Calculated properties

reaction of Si(NHSiH$_{3}$)$_{2}$(OH)-NHSiH$_{3}$ (cluster model of silicon nitride) with HO$_{2}$⁻ in water that cleaves the Si-N bond of the cluster while leaving the O-O bond of HO$_{2}$⁻ intact, 3 additional explicit water molecules, 1 M etchant, associative mechanism by PBE0-D3(BJ)/SMD//B3LYP-D4 (remark: this method missed its lab check; ωB97M-V's Si-N barriers are far below those from measured etch rates) → Gibbs energy of activation at 25 °C taken as the largest increase from the reactants or any preceding minimum 58.0 kJ mol⁻¹, common logarithm of the transition-state theory (TST) rate per bond per second in 1 molar etchant at 25 °C 2.6
h-BN (No. 194), $\mathrm{V_{B}}$–$\mathrm{Be_{B}}$, at the measured lattice, charge -1, spin 1/2, about C1 symmetry, nucleus: B with 3 N at 1.39 to 1.44 Å, 1.41 Å from the atom with the most spin by PBEsol on HSE06 geometries → ¹¹B isotropic HFCC -7.68 MHz, axial part b of the boron-11 hyperfine tensor (where A∥ = a + 2b) 5.21 MHz, nuclear quadrupole coupling constant of ¹¹B 3.41 MHz, spin density integrated over the atom's Voronoi cell 0.007 electrons
1,1,1,5,5,5-hexafluoro-2,4-pentanedione (enol tautomer) adsorbed on bare Cu(100), adsorbed as the whole molecule, 0.99 per square nanometre by r2SCAN+rVV10 → shortest adsorbate–surface C–Cu distance 2.00 Å, shortest adsorbate–surface O–Cu distance 1.98 Å, maximum change in C–O bond length upon adsorption 0.134 Å, largest Δr(C–C) upon adsorption 0.103 Å, maximum change in O–H bond length upon adsorption -0.021 Å
non-polar orthorhombic HfO$_{2}$ (space group Pbcn) doped with 6.25 cat.% Ho and charge-balanced by oxygen vacancies on 1.56% of oxygen sites, 0 GPa, Hf$_{30}$Ho$_{2}$O$_{63}$ quasirandom supercell, single configuration by r²SCAN (remark: not checked against measurements) → energy above the polar orthorhombic phase (Pca2_1) 49.6 meV per formula unit
HfSiO4 (I41/amd), P on Si's site next to Y on Hf's site, charge -2, atom: Y with 8 O at 2.22 to 2.39 Å, part of the defect by HSE06 ΔSCF on r2SCAN geometries (remark: such values missed their lab check, which had only other elements) → Y 3d core-level shift with respect to Y_Hf in the -1 charge state -0.03 eV
Ga3AlP4 (P-43m), interstitial Au, an ordered alloy, with the pure elements as reservoirs by HSE (remark: a lower state may be missing; not checked against measurements) → formation energy with the Fermi level at midgap 2.99 eV, stable charge state q at midgap E$_{F}$ 1 e, E$_{form}$ at the VBM (q = +1) 1.84 eV, E$_{form}$ at the VBM (q = -1) 4.99 eV
RuCl2(CO)3* + H* → RuCl(CO)3* + HCl* on Ru(0001) by harmonic transition-state theory on rev-vdW-DF2 (remark: this method missed its lab check on barriers; the path's real top is probably higher; only an estimate, as no saddle converged) → log10 of the forward rate constant in site⁻¹ s⁻¹ at 200 °C and unit coverages -5.7, log10 of the forward rate constant in site⁻¹ s⁻¹ at 300 °C and unit coverages -2.4, log10 of the forward rate constant in site⁻¹ s⁻¹ at 400 °C and unit coverages -0.1
V_O+H complex in a-InWO with In:W = 14:1, mean value over the sites by r²SCAN (remark: a learned potential made the glass; not checked against measurements; the RPA puts such levels lower in energy; single trapped electrons weren't searched, and may be lower in hybrids; some of its traps are shallow in r2SCAN, and may ionise in a larger cell; leaves out sites that trap nothing; at some sites another trap is over 1 eV lower) → transition level ε(+/-) measured down from the CBM -1.35 eV, E$_{CBM}$ − ε(+1/-1), with any energy-lowering hop made in each charge state -1.42 eV